First-principles data

[ωB97M-V//ωB97X-D3(BJ)] gaseous WO(OMe)2, name: dimethoxooxotungsten (remark: not checked against measurements): vertical IE = 7.52 eV, adiabatic ionization potential = 7.33 eV, adiabatic electron affinity EA_ad = 0.49 eV
[CCSD(T)//ωB97X-D3(BJ)] gaseous As(NH2)3, name: triaminoarsine (remark: not checked against measurements): vertical IE = 8.94 eV, adiabatic ionization potential = 8.17 eV